Simulation summary

- Hf₂Cu₅Zn₅ (space group Pmmm): r2SCAN ΔEf -0.17 eV per atom
- Rb3TlF6 (space group I4/mmm): r²SCAN shifted to the HSE06 gap photon energy at which the direct absorption coefficient reaches 1 μm⁻¹ 5.87 eV, calculated onset–gap separation (E_onset − E_gap) 0.94 eV, photon energy at which the direct absorption coefficient reaches 10 μm⁻¹ 6.14 eV, α_direct at λ = 589 nm 0.00 per μm, ideal solar cell efficiency η (thickness L = 0.5 μm, direct absorption) 0.0 %
- Y₆Mg₅Ge (space group Cmmm): r2SCAN volume-normalised absorption cross-section of a small spherical particle in water over 400–700 nm 18 μm²/μm³, volume-normalised absorption cross-section of a small spherical particle in water over 700–1350 nm 5.3 μm²/μm³
- K2SnF6 (space group P42/mnm): r²SCAN+SOC spin-splitting energy ΔE (VB) 0.00 meV, valence-band spin-splitting strength αv 0.00 eV Å, conduction-band spin splitting 0.00 meV, coefficient α of the linear-in-k spin splitting in the conduction band 0.00 eV Å
- CaAuGe₂ (space group Cmcm): r2SCAN reflectivity at 450 nm 46 %, reflectivity at 550 nm 41 %, reflectivity at 633 nm 50 %, reflectivity at 650 nm 52 %
- Nb₄Re (space group R3̄m): r2SCAN imaginary part of the interband dielectric function at 3 eV 21, imaginary part of the interband dielectric function at 5 eV 21
- CsAgPtBr₆ (space group P312): r²SCAN+rVV10 first-neighbor distance r(Pt–Br) 2.48 Å, first-neighbor distance r(Ag–Br) 2.83 Å, first-neighbor distance r(Cs–Br) 3.55 Å
- CsNpS₂ (space group P6₃/mmc): HSE06 calculated min. direct gap 1.30 eV
- Mg₅Pt₆Zn (space group Immm): r2SCAN zinc electric field gradient (Vzz) 1.06 ×10²¹ V/m², zinc electric field gradient (EFG) asymmetry parameter 0.82, magnitude of CQ(Zn) 3.11 MHz, highest Zn NQR frequency 0.849 MHz
- ScZr3Mo8 (space group R3m): r2SCAN Fermi-level density of states 0.56 per eV per atom
- CsSb₄O₆Cl (space group P6/mmm): r²SCAN+rVV10 electron DOS effective mass 1.6 m₀, 300 K effective density of conduction-band states NC 5.3e+19 cm⁻³, CB1–CB2 separation 1.32 eV, hole effective mass mp* 2.3 m₀, mdh* 6.7 m₀, valence band effective density of states Nv at room temperature 4.3e+20 cm⁻³
- BaPd₃As (space group P4/nmm): r2SCAN volume 20.8 Å³ per atom
- SrPdCd₂ (space group Cmcm): r2SCAN n(Pd 4d) per atom summed over filled states 9.7, DOS-weighted average of E − EF over occupied Pd 4d states -2.84 eV, n(Cd 4d) per atom summed over filled states 10, DOS-weighted average of E − EF over occupied Cd 4d states -9.02 eV
- SrSb (space group P6₃/mmc): r²SCAN+rVV10 total DOS at the Fermi energy calculated with SOC 0.32 per eV per atom
- RbLi₃(NO₃)₄ (space group R32): r2SCAN rubidium electric field gradient (Vzz) -6.12 ×10²¹ V/m², rubidium electric field gradient (EFG) asymmetry parameter 0.00, magnitude of CQ(Rb) 19.8 MHz, highest Rb NQR frequency 9.88 MHz, lithium electric field gradient (Vzz) 0.044 ×10²¹ V/m², lithium electric field gradient (EFG) asymmetry parameter 0.39
- FeF3 (space group C2/m): r²SCAN+U+rVV10 conduction-band effective mass along the [101̄] axis 31 m₀
- YbOs₂P₂ (space group I4/mmm): r2SCAN colour parameter L* 69, a* coordinate in CIELAB color space 0.00, b* (CIELAB color) -3, C* 3
- Na₃Nd₂AcTe₆ (space group C2/m): r²SCAN+rVV10 shifted to the HSE06 gap (remark: 4f levels left out) calculated onset–gap separation (E_onset − E_gap) 0.80 eV, photon energy at which the direct absorption coefficient reaches 10 μm⁻¹ 2.81 eV, α_direct at λ = 589 nm 0.00 per μm, ideal solar cell efficiency η (thickness L = 0.5 μm, direct absorption) 6.6 %
- Rh2InGa2 (space group P4/mbm): r2SCAN Re(ε) at 633 nm 3.2, ε2 at 633 nm 16
- K₃Pb₂Cl₈ (space group P1̄): r²SCAN+rVV10 first-neighbor distance r(Pb–Cl) 2.69 Å, first-neighbor distance r(K–Cl) 3.03 Å
- K₂BiAlTe₄ (space group I4̄2m): r²SCAN+rVV10 me* 0.44 m₀
- Mn2GeI6 (space group P-31m): HSE06 largest absolute integrated magnetization in any Mn atomic sphere 4.63 μ_B
- BaSrCa₂Ag₄ (space group R3̄m): r2SCAN average Bader charge of Ba 1.10 e, average Bader charge of Sr 1.30 e, average Bader charge of Ca 1.32 e, average Bader charge of Ag -1.26 e
- Ba₂CuMoO₆ (space group I4/mmm): r²SCAN+U ΔEf -2.37 eV per atom